Q: What does optB88-vdW on rev-vdW-DF2 geometries give for an ordered monolayer of the amine C8H19N (R-NH2 → RNH2*, R = octyl) on adsorbate-free monoclinic HfO₂(001) surface (molecules packed at 3.79 per nm², 1 to a cell) (remark: this kind of calculation missed its lab check; such changes were mostly too negative)?
A: The ΔWF upon coating (vacuum-level offset, band bending not included) is -2.51 eV.

Task: estimate the r²SCAN+rVV10 on rev-vdW-DF2 geometries result for an ordered monolayer of the carboxylic acid C9H18O2 (R-COOH → RCOO* + ½ H2, R = octyl) on adsorbate-free Cu(111) surface (molecules packed at 3.64 per nm², 1 to a cell) (remark: this kind of calculation missed its lab check; such changes were mostly too negative).
Answer: overlayer-induced change in work function ΔW -1.02 eV

Q: What does r²SCAN+rVV10 on rev-vdW-DF2 geometries give for an ordered monolayer of the silanetriol C10H7F17O3Si (O-H* + R-Si(OH)3 → O-Si(OH)2R* + H2O, R = 1H,1H,2H,2H-perfluorodecyl) on hydroxylated α-Al2O3(0001), with 15.3 bridging OH per nm² (2.56 molecules per nm², 1 per cell) (remark: this kind of calculation missed its lab check; such changes were mostly too negative; the silanes aren't cross-linked)?
A: The ΔWF upon coating (vacuum-level offset, band bending not included) is 0.54 eV.

Task: estimate the BEEF-vdW on rev-vdW-DF2 geometries result for an ordered monolayer of the phosphonic acid C11H26NO3P (R-PO(OH)2 → RPO3H* + H*, R = 11-aminoundecyl, H* on a surface anion) on bare Cu2O(111) (3.23 molecules per nm², 1 per cell) (remark: this kind of calculation missed its lab check; such changes were mostly too negative; a non-stoichiometric surface may be more stable; includes a rearrangement of the surface).
Answer: ΔWF upon coating (vacuum-level offset, band bending not included) -1.50 eV

Task: estimate the r²SCAN+rVV10 on rev-vdW-DF2 geometries result for an ordered monolayer of the phosphonic acid C2H7O3P (R-PO(OH)2 → RPO3H* + ½ H2, R = ethyl) on adsorbate-free Mo(110) surface (molecules packed at 3.58 per nm², 1 to a cell) (remark: this kind of calculation missed its lab check; such changes were mostly too negative).
Answer: overlayer-induced change in work function ΔW -2.22 eV

Q: What does r²SCAN+rVV10 on rev-vdW-DF2 geometries give for an ordered monolayer of the amine C10H6F17N (R-NH2 → RNH2*, R = 1H,1H,2H,2H-perfluorodecyl) on adsorbate-free anatase TiO₂(101) (molecules packed at 2.07 per nm², 2 to a cell) (remark: this kind of calculation missed its lab check; such changes were mostly too negative)?
A: The ΔWF upon coating (vacuum-level offset, band bending not included) is -1.23 eV.